interstitial O$_{2}$ in amorphous In-Ga-O (In:Ga = 1:1), next to a void, where at charge 0 it settles as molecular O$_{2}$ in the triplet state, both O atoms lacking bonds to metal cations
functional: DD-PBE0
remark: a learned potential made the glass; not checked against measurements, and a related check on crystals missed; one site in one model
correlation energy U including structural relaxation: 0.05 eV

Si_2O≡Si dangling bond near the interface in Si(001)/SiO$_{2}$/Hf$_{0.5}$Zr$_{0.5}$O$_{2}$, 0.6 Å into the silicon from its upper (001) interface with SiO$_{2}$ (interface 1)
functional: HISS
remark: one site in one model; the same calculation in HSE06 failed its lab check
effective Hubbard correlation energy U of the defect at charge 0: 1.18 eV

O at an interstitial site in amorphous In-Zn oxide (In:Zn = 1:2 at. ratio), site optimized at q = 0 to a peroxide unit, with Zn neighbors 2.04, 2.05 and 2.11 Å from one O and 2.01 and 2.02 Å from the other
functional: HSE06 (relaxed in HSE06)
remark: a learned potential made the glass; not checked against measurements, and a related check on crystals missed; one site in one model
correlation energy U including structural relaxation: -0.70 eV

interstitial H near the interface of monoclinic HfO2(001) on amorphous SiO2, 3.2 Å into the amorphous SiO2 from interface 2, bonded to 1 O at charge +1, bonded to 1 Si at charge -1
functional: HSE06 hybrid DFT
remark: one site in one model; its depth differs with its charge; this method missed its lab check
effective Hubbard correlation energy U of the defect at charge 0: -2.58 eV

H_i near the o-Hf$_{0.5}$Zr$_{0.5}$O$_{2}$(100)/a-SiO$_{2}$ interface, 4.1 Å into the orthorhombic Hf0.5Zr0.5O2 from interface 1, bonded to 1 O at charge +1, bonded to 1 Hf + 1 Zr at charge -1
functional: HSE06 hybrid DFT
remark: one site in one model; the H stays a proton, with its electrons on the stack's own atoms; this method missed its lab check
effective Hubbard correlation energy U of the defect at charge 0: -2.54 eV

oxygen interstitial near the heterointerface of an amorphous HfO$_{2}$ film on amorphous InGaZn$_{4}$O$_{7}$, 3.1 Å into the amorphous InGaZn4O7 from interface 1, bonded to 1 Ga + 1 In + 2 Zn at charge 0, bonded to 1 Ga + 1 In + 2 Zn at charge -2
functional: TASK
remark: one site in one model; includes a wider rearrangement of the stack; the same calculation in HSE06 missed its lab check
effective Hubbard correlation energy U of the defect at charge -1: -0.14 eV

peroxide O-O bond arising from self-trapping of holes (net charge +2) in amorphous In-Ga-Zn-O with [In]:[Ga]:[Zn] = 5:1:6, on atoms within a few Å of an O site at the top of the valence band, originally bonded to Ga at 1.90 Å, Zn at 1.95 Å, Zn at 2.07 Å, In at 2.33 Å
functional: HSE06 (relaxed in HSE06)
remark: a learned potential made the glass; not checked against measurements, and a related check on crystals missed; one site in one model
correlation energy U including structural relaxation: -0.94 eV

peroxide O-O bond arising from self-trapping of holes (net charge +2) in amorphous In-Ga-Zn-O with [In]:[Ga]:[Zn] = 2:1:1, on atoms within a few Å of an O site at the VBM, initially bonded to Zn (1.92 Å), In (2.06 Å) and In (2.13 Å)
functional: HSE06 hybrid DFT
remark: a learned potential made the glass; not checked against measurements, and a related check on crystals missed; a single hole may be bound too weakly; one site in one model
correlation energy U including structural relaxation: -0.51 eV

an N vacancy near the interface of pseudomorphic Al0.25Ga0.75N on GaN(0001), 1.0 Å into the Al0.25Ga0.75N from interface 1, the Ga face, (0001), of GaN against Al0.25Ga0.75N, at a site bonded to 4 Ga
functional: HSE06 hybrid DFT
remark: one site in one model; this method missed its lab check
effective Hubbard correlation energy U of the defect at charge +2: -0.09 eV
effective Hubbard correlation energy U of the defect at charge +1: 2.71 eV
effective Hubbard correlation energy U of the defect at charge 0: 0.06 eV

O_i defect in amorphous In-Ga-Zn oxide, cation ratio In:Ga:Zn = 3:1:1, at a site where it rests at charge 0 as a peroxide ion, with O bonded to In at 2.16 Å, In at 2.19 Å, and O bonded to In at 2.16 Å, In at 2.19 Å, Zn at 2.48 Å
functional: HISS
remark: a learned potential made the glass; not checked against measurements, and a related check on crystals missed; a single hole may be bound too weakly; one site in one model
correlation energy U including structural relaxation: -0.05 eV

HfO$_{2}$/SiO$_{2}$ bilayer on Si(110), Si dangling bond (backed by three Si, a centre of the Pb family) near the interface, 0.9 Å into the silicon from its upper (110) interface with SiO$_{2}$ (interface 1)
functional: HSE06 hybrid DFT
remark: one site in one model; this method failed its lab check
effective Hubbard correlation energy U of the defect at charge 0: 0.94 eV

N occupying the oxygen site in amorphous 4:2:3 In-Ga-Zn oxide, O site originally coordinated by Zn (2.08 Å) and three In (2.11, 2.18 and 2.21 Å)
functional: DD-PBE0
remark: a learned potential made the glass; not checked against measurements, and a related check on crystals missed; a single hole may be bound too weakly; one site in one model
correlation energy U including structural relaxation: 0.19 eV